DFT results

Crystal & Space group & System & Theory & Polarised reflectance contrast ΔR at 1000 nm [points] \\
\hline
Nb$_3$Ba$_2$KO$_9$ & No. 164 & wavelength: 1000, thickness: 10 & r²SCAN & 0 \\